Calculated properties

We ran r²SCAN on tetragonal GaNiFe2N (space group P4/mmm) and found that its V/N is 11 A^3/atom.

When orthorhombic Cu6Ni6Sr (space group Immm) is calculated with r²SCAN, the PDOS(E_F) of strontium 4d orbitals per eV per atom of Sr is 0.17, the PDOS(E_F) of nickel 3d orbitals per eV per atom of Ni is 0.97 and the PDOS(E_F) of copper 3d orbitals per eV per atom of Cu is 0.13.

We ran r²SCAN on Y3Mg3CuAgGa (space group P-6) and found that its avg. Bader charge (Y) is 1.53 e, its avg. Bader charge (Mg) is 1.26 e, its avg. Bader charge (Cu) is -3.18 e, its avg. Bader charge (Ag) is -2.43 e and its avg. Bader charge (Ga) is -2.75 e.

We ran r2SCAN+U+rVV10 on triclinic TiTlNa2Br6 (space group P1) and found that its electron DOS mass m_de is 4.0 m₀, its CB effective density of states at 300 K is 2e+20 per cm³, its separation between the lowest conduction band and the next one of the same spin is 0.02 eV, its absolute energy difference between the majority- and minority-spin conduction band edges is 0.66 eV, its hole mass is 3.0 m₀ and its density of states effective mass of holes is 2.1 m₀.

When orthorhombic CuSrBaGe2Si (space group Fmmm) is calculated with r²SCAN, the CIELAB lightness is 71, the CIELAB a* (+ red, − green) is -2, the colour coordinate b* is 0.00 and the CIELAB chroma is 2.

When tetragonal IrTiSr (space group P4/nmm) is calculated with r²SCAN, the formation energy per atom is -0.6 eV atom⁻¹.

We ran r2SCAN+rVV10 on hexagonal MoW2Te4Se2 (space group P-6m2) and found that its energy above the ground-state hull is 76 meV per atom, its atomization energy per atom is 4.52 eV atom⁻¹, its mass density is 8.46 g cm⁻³ and its ΔH_f (incl. SOC) is -0.248 eV atom⁻¹.

We ran r²SCAN on tetragonal SnIn3Zn4Ba2 (space group P-4m2) (remark: metallic, and in good metals electrons carry most of the heat) and found that its Pugh's ratio B/G is 2.17, its longitudinal acoustic velocity is 3.40 km s⁻¹, its transverse elastic wave velocity v_t is 1.82 km s⁻¹, its v_m is 2.03 km s⁻¹, its θ_D is 205 K and its glass limit of κ_lat is 0.45 W/mK.

We ran r²SCAN on ScCu3Ge2 (space group C2/m) and found that its Re(ε) at 633 nm is -2.2 and its ε_2 at 633 nm is 21.

When tetragonal TiMg30CuO32 (space group P4/mmm) is calculated with r2SCAN+U, the electron DOS mass m_de is 12 m₀, the CB effective density of states at 300 K is 1e+21 per cm³, the separation between the lowest conduction band and the next one of the same spin is 0.00 eV, the absolute energy difference between the majority- and minority-spin conduction band edges is 0.60 eV, the density of states effective mass of holes is 14 m₀ and the effective density of states in the valence band at 300 K is 1.3e+21 per cm³.

When triclinic VPdCaO5 (space group P-1) is calculated with HSE, the computed min. direct gap is 1.08 eV.

When tetragonal RuCrTi2 (space group P4/mmm) is calculated with r²SCAN, the formation energy per atom is -0.4 eV atom⁻¹.

When monoclinic Ga2Ru3Sc2 (space group C2/m) is calculated with r²SCAN, the NN Ga–Ga separation is 2.46 Å, the minimum Ru–Ga interatomic distance is 2.49 Å, the NN Ru–Ru separation is 2.50 Å and the minimum Sc–Ru interatomic distance is 2.74 Å.

We ran r²SCAN on hexagonal Zn3Cu2Ba (space group P6/mmm) and found that its CIELAB lightness is 85, its CIELAB a* (+ red, − green) is 0.00, its colour coordinate b* is 2 and its CIELAB chroma is 2.

When CuCoSe6 (space group P-1) is calculated with HSE, the computed band gap E_g is 0.0 eV.

When MgMnScS4 (space group C2/c) is calculated with r²SCAN, the Pugh's ratio B/G is 2.75, the longitudinal acoustic velocity is 6.07 km s⁻¹, the transverse elastic wave velocity v_t is 3.00 km s⁻¹, the v_m is 3.37 km s⁻¹, the θ_D is 366 K and the glass limit of κ_lat is 0.89 W/mK.

We ran r2SCAN+U+rVV10 on triclinic MnHgI3 (space group P-1) and found that its electron DOS mass m_de is 3.7 m₀, its CB effective density of states at 300 K is 1.8e+20 per cm³, its separation between the lowest conduction band and the next one of the same spin is 0.03 eV, its hole mass is 2.5 m₀, its density of states effective mass of holes is 3.9 m₀ and its effective density of states in the valence band at 300 K is 1.9e+20 per cm³.

We ran r2SCAN+rVV10 on RhHfTe4 (space group P2/m) and found that its electronic DOS at the Fermi energy is 0.41 per eV per atom.

We ran r2SCAN shifted to the HSE06 gap on CsSrCuF6 (space group Imma) and found that its absorption threshold for vertical transitions at α = 1 μm⁻¹ is 3.63 eV, its computed onset–gap separation (E_onset − E_gap) is 0.03 eV, its absorption threshold for vertical transitions at α = 10 μm⁻¹ is 4.26 eV, its direct-transition absorption coefficient α(589 nm) is 0.00 per μm and its maximum theoretical PV efficiency for a 0.5-micrometer-thick absorber (direct absorption only) is 0.7 %.

We ran r²SCAN on tetragonal InCuZr2 (space group I4/mmm) and found that its ρλ along the worst axis is 21.7 ×10⁻¹⁶ Ω m².

We ran r²SCAN on Ba2AgAl3 (space group Cm) and found that its electric field gradient V_zz at Ag is 9.97 ×10²¹ V/m² and its asymmetry parameter η of the Ag EFG tensor is 0.36.

When UNbB4 (space group P6/mmm) is calculated with r²SCAN, the electronic DOS at the Fermi energy is 0.37 per eV per atom.

When tetragonal VAcO4 (space group I4_1/amd) is calculated with r²SCAN, the electron effective mass is 1.30 m₀.

When rhombohedral CrGeS3 (space group R-3) is calculated with r2SCAN+rVV10, the V/N is 19 A^3/atom.

When BaSrMgGa (space group F-43m) is calculated with r²SCAN, the V/N is 35 A^3/atom.

We ran r2SCAN+U on tetragonal NbMnRa2O6 (space group I4/mmm) and found that its ab-plane hole mass is 2.9 m₀ and its hole effective mass along the c axis is 0.37 m₀.

When Ba3Fe2HfO9 (space group P-3m1) is calculated with r2SCAN+U, the electric field gradient V_zz at Fe is 0.27 ×10²¹ V/m², the asymmetry parameter η of the Fe EFG tensor is 0.00, the electric field gradient V_zz at Hf is -1.75 ×10²¹ V/m², the asymmetry parameter η of the Hf EFG tensor is 0.00, the magnitude of the Hf quadrupole coupling constant is 142 MHz and the maximum hafnium nuclear quadrupole resonance (NQR) frequency is 30.5 MHz.

When monoclinic AsP3 (space group Cm) is calculated with r2SCAN+rVV10, the electric field gradient V_zz at As is -14.1 ×10²¹ V/m², the asymmetry parameter η of the As EFG tensor is 0.21, the magnitude of the As quadrupole coupling constant is 106 MHz and the maximum arsenic nuclear quadrupole resonance (NQR) frequency is 53.5 MHz.

We ran r²SCAN on tetragonal InIr2La2 (space group P4/mbm) and found that its imaginary part of the dielectric constant due to interband transitions at 0.5 eV is 57, its imaginary part of the dielectric constant due to interband transitions at 0.75 eV is 57, its imaginary part of the dielectric constant due to interband transitions at 1 eV is 45, its imaginary part of the dielectric constant due to interband transitions at 1.25 eV is 37, its imaginary part of the dielectric constant due to interband transitions at 1.5 eV is 33 and its imaginary part of the dielectric constant due to interband transitions at 2 eV is 22.

When tetragonal Sr2Cs2SbP (space group P4mm) is calculated with r2SCAN+rVV10, the minimum Sr–P interatomic distance is 3.07 Å, the minimum Sr–Sb interatomic distance is 3.29 Å, the minimum Cs–Sb interatomic distance is 3.67 Å and the minimum Cs–P interatomic distance is 3.71 Å.

We ran r2SCAN+U on monoclinic Cu2AsPO7 (space group Cm) and found that its occupation n_3d per Cu atom is 9.2, its barycentre of the filled part of the Cu 3d band referenced to the valence band edge E_v is -2.98 eV, its occupation n_4s per As atom is 0.5, its barycentre of the filled part of the As 4s band referenced to the valence band edge E_v is -9.27 eV, its occupation n_4p per As atom is 1.2 and its barycentre of the filled part of the As 4p band referenced to the valence band edge E_v is -5.38 eV.

When orthorhombic Zn4CdTe4S (space group Imm2) is calculated with r2SCAN+rVV10, the elastic tensor component C11 is 92.2 GPa, the elastic tensor component C12 is 26.2 GPa, the elastic tensor component C13 is 44.7 GPa, the elastic tensor component C22 is 91.6 GPa, the elastic tensor component C23 is 44.0 GPa and the elastic tensor component C33 is 74.0 GPa.